{"compound": "Bi3SbSi2O10", "space_group": "P1", "method": "HSE06 hybrid DFT", "remark": "doubtful: it includes the strain energy of another functional's geometry", "energy relative to the composition-weighted average of Bi₂SiO₅ and Sb₂SiO₅ in their Cmc21 forms [meV atom⁻¹]": 2.326}